At the MS-B86bl level, the Sb<sub>Si</sub> defect (site 1 of 6) in PdNi<sub>2</sub>Si<sub>3</sub> [P4mm] (1 in 24) shows a density of states within about 0.4 eV of the Fermi energy of 0.330 states/eV per atom.
According to PBEsol, the Au<sub>Pd</sub> defect (site 3 of 3) in YPd<sub>6</sub>Cu<sub>6</sub> [C2/m] (1 in 12) has a density of states within about 0.4 eV of the Fermi energy of 0.347 states/eV per atom.
At the PBEsol level, the neutral V<sub>Rh</sub> defect (4-fold site) in La<sub>2</sub>Rh<sub>3</sub>GaSi<sub>4</sub> [P-4m2] (30-atom cell) shows a density of states within about 0.4 eV of the Fermi energy of 0.482 states/eV per atom.
According to r2SCAN+SOC, ordered LaTe<sub>0.75</sub>S<sub>0.25</sub> [R-3m] has a density of states within about 0.4 eV of the Fermi energy of 0.614 states/eV per atom.
At the HSE06 level, the Bi<sub>Si</sub> defect (site 2 of 2) in Ge<sub>9</sub>Si<sub>2</sub>C [P3m1] (1 in 6) shows a density of states within about 0.4 eV of the Fermi energy of 0.098 states/eV per atom.
According to r²SCAN, TaNbN [Cm] has a density of states within about 0.4 eV of the Fermi energy of 0.372 states/eV per atom.
According to r2SCAN+SOC, As substituting for Sn (site 2 of 4) in La3Ru2Sn7 [P2/m] (1 in 14) has a density of states within about 0.4 eV of the Fermi energy of 0.584 states/eV per atom.
At the r2SCAN+rVV10+SOC level, the Sn<sub>Ta</sub> defect (site 1 of 2) in HfTa<sub>2</sub>MoC<sub>4</sub> [I-4m2] (10% Sn) shows a density of states within about 0.4 eV of the Fermi energy of 0.319 states/eV per atom.
According to r2SCAN+SOC, a neutral Ir vacancy (site 4 of 4) in W2Ir9Pt [P4/mmm] (48-atom cell) has a density of states within about 0.4 eV of the Fermi energy of 0.656 states/eV per atom.
At the r²SCAN level, Co2AgAl2 [R3m] shows a density of states within about 0.4 eV of the Fermi energy of 0.542 states/eV per atom, a spin polarisation near the Fermi level of -38.47 % and a maximum atom-resolved spin moment of 1.637 μB.
At the PBEsol level, a neutral Zn vacancy (site 3 of 3) in Ir6Zn5Ge [Cmmm] (36-atom cell) shows a density of states within about 0.4 eV of the Fermi energy of 0.662 states/eV per atom.
According to HSE06+D3(BJ), TaSe<sub>2</sub> [Cm] has a density of states within about 0.4 eV of the Fermi energy of 0.536 states/eV per atom.
At the r2SCAN+rVV10 level, Ti<sub>5</sub>RuFe<sub>4</sub> [P4/mmm] shows a density of states within about 0.4 eV of the Fermi energy of 0.304 states/eV per atom.
At the HSE06 level, the neutral V<sub>Cu</sub> defect in SrMgCu<sub>2</sub> [P6<sub>3</sub>/mmc] (32-atom cell) shows a density of states within about 0.4 eV of the Fermi energy of 0.423 states/eV per atom.
At the r²SCAN level, the Zr<sub>Nb</sub> defect (site 2 of 2) in Ta<sub>3</sub>Nb<sub>2</sub>Mo<sub>2</sub>P<sub>7</sub> [P3m1] (1 in 6) shows a density of states within about 0.4 eV of the Fermi energy of 0.328 states/eV per atom.
At the r2SCAN+SOC level, the In<sub>Ga</sub> defect (site 2 of 3) in Ca<sub>2</sub>Au<sub>3</sub>Ga<sub>4</sub>Al [C222] (1 in 12) shows a density of states within about 0.4 eV of the Fermi energy of 0.388 states/eV per atom.
According to HSE06, Hf substituting for Zr (7-fold site) in Zr5Sn4 [P63/mcm] (1 in 20) has a density of states within about 0.4 eV of the Fermi energy of 0.440 states/eV per atom.
According to PBEsol, the Pd<sub>Fe</sub> defect in bcc Fe [Im-3m] (3.12% Pd) has a density of states within about 0.4 eV of the Fermi energy of 0.963 states/eV per atom, a spin polarisation near the Fermi level of 24.41 %, a net spin magnetic moment per cell of 68.16 μB and a maximum atom-resolved spin moment of 2.299 μB.
At the PBEsol level, the neutral O<sub>i</sub> defect in Ir<sub>2</sub>B<sub>3</sub> [P6<sub>3</sub>/mmc] (70-atom cell) (remark: doubtful: the cells may differ in a second way, such as a distortion that only some of them made, so their differences needn't come from the stated change) shows a density of states within about 0.4 eV of the Fermi energy of 0.209 states/eV per atom.
At the r2SCAN+SOC level, a neutral Au vacancy (site 1 of 4) in Au4In3Sb3 [P3m1] (30-atom cell) shows a density of states within about 0.4 eV of the Fermi energy of 0.356 states/eV per atom.
At the MS-PBEl level, the Li<sub>Ga</sub> defect in HfMn<sub>4</sub>Ga [F-43m] (1 in 4) (remark: doubtful: the result may owe much to the strain of another method's geometry) shows a density of states within about 0.4 eV of the Fermi energy of 1.200 states/eV per atom, a spin polarisation near the Fermi level of -20.38 %, a net spin magnetic moment per cell of 34.75 μB and a maximum atom-resolved spin moment of 2.421 μB.
At the PBEsol level, Ta<sub>4</sub>CdRh<sub>11</sub> [P4/mmm] (middle pair) shows a density of states within about 0.4 eV of the Fermi energy of 0.591 states/eV per atom.
At the r²SCAN level, ZrNi<sub>2</sub>Zn<sub>3</sub> [P6/mmm] shows a density of states within about 0.4 eV of the Fermi energy of 0.547 states/eV per atom.
At the vdW-DF3-opt1 level, VTaC<sub>2</sub> [P4mm] shows a density of states within about 0.4 eV of the Fermi energy of 0.473 states/eV per atom.